Q: What does PET-MAD (a learned potential, grain ang: 16, relaxed ang: 12) give for the Cu Σ13(510) GB with interstitial S at site 1?
A: The segregation energy per defect is -0.561 eV and the excess volume is 0.662 Å.

Task: estimate the PET-MAD (a learned potential) result for a Σ = 7 (123) CSL boundary in molybdenum decorated with C atoms in interstices 1 and 3.
Answer: segregation energy per defect -1.40 eV, boundary energy -0.675 J/m² and excess volume 0.486 Å